With r2SCAN+U with the gap of HSE06, with independent particles, we obtain for copper metavanadate (P-1) (gap: HSE06) an absorber thickness for OD = 3 at λ = 193 nm of 85 nm, a real part of the film's complex refractive index at 193 nm of 2.42 and an imaginary refractive index k of the film at 193 nm of 1.21. With PBEsol, with independent particles, we obtain for Ti3GaO (Pm-3m) (gap: HSE06) an absorber thickness for OD = 3 at λ = 193 nm of 47 nm, a real part of the film's complex refractive index at 193 nm of 0.72 and an imaginary refractive index k of the film at 193 nm of 2.41. With r2SCAN, with independent particles, we obtain for CoNiSi4 (R-3m) (gap: HSE06) an absorber thickness for OD = 3 at λ = 193 nm of 37 nm, a real part of the film's complex refractive index at 193 nm of 2.30 and an imaginary refractive index k of the film at 193 nm of 2.79. With r2SCAN, with independent particles, we obtain for Rh5Fe2Si (Pbam) (gap: HSE06) an absorber thickness for OD = 3 at λ = 193 nm of 62 nm, a real part of the film's complex refractive index at 193 nm of 1.41 and an imaginary refractive index k of the film at 193 nm of 1.76. Calculations on Y2ScTe4 (C2/m) (gap: HSE06) with PBEsol, with independent particles yield an absorber thickness for OD = 3 at λ = 193 nm of 50 nm, a real part of the film's complex refractive index at 193 nm of 1.70 and an imaginary refractive index k of the film at 193 nm of 2.14. With r2SCAN, with independent particles, we obtain for V5GeB2 (I4/mcm) (gap: HSE06) an absorber thickness for OD = 3 at λ = 193 nm of 52 nm, a real part of the film's complex refractive index at 193 nm of 1.61 and an imaginary refractive index k of the film at 193 nm of 2.07. Calculations on SnMgSb2 (I-42d) (gap: own) with r2SCAN+rVV10, with independent particles yield an absorber thickness for OD = 3 at λ = 193 nm of 52 nm, a real part of the film's complex refractive index at 193 nm of 0.93 and an imaginary refractive index k of the film at 193 nm of 2.16. Calculations on Al3FeMn2 (P4/mmm) (gap: HSE06) with r2SCAN, with independent particles yield an absorber thickness for OD = 3 at λ = 193 nm of 42 nm, a real part of the film's complex refractive index at 193 nm of 1.82 and an imaginary refractive index k of the film at 193 nm of 2.52. With r2SCAN, with independent particles, we obtain for CuSc2Si3 (Fmmm) (gap: HSE06) an absorber thickness for OD = 3 at λ = 193 nm of 41 nm, a real part of the film's complex refractive index at 193 nm of 1.57 and an imaginary refractive index k of the film at 193 nm of 2.60. Calculations on Zn2Zr4O (C2/m) (gap: HSE06) with PBEsol, with independent particles yield an absorber thickness for OD = 3 at λ = 193 nm of 62 nm, a real part of the film's complex refractive index at 193 nm of 1.59 and an imaginary refractive index k of the film at 193 nm of 1.75. Calculations on BaZn2Sb2 (Pnma) (gap: HSE06) with r2SCAN with the gap of HSE06, with independent particles yield an absorber thickness for OD = 3 at λ = 193 nm of 54 nm, a real part of the film's complex refractive index at 193 nm of 0.98 and an imaginary refractive index k of the film at 193 nm of 2.09. With r2SCAN, with independent particles, we obtain for Au2ZrAl (Fm-3m) (gap: HSE06) an absorber thickness for OD = 3 at λ = 193 nm of 48 nm, a real part of the film's complex refractive index at 193 nm of 1.90 and an imaginary refractive index k of the film at 193 nm of 2.23. Calculations on Re7B3 (P6_3mc) (gap: HSE06) with r2SCAN, with independent particles yield an absorber thickness for OD = 3 at λ = 193 nm of 40 nm, a real part of the film's complex refractive index at 193 nm of 2.13 and an imaginary refractive index k of the film at 193 nm of 2.59.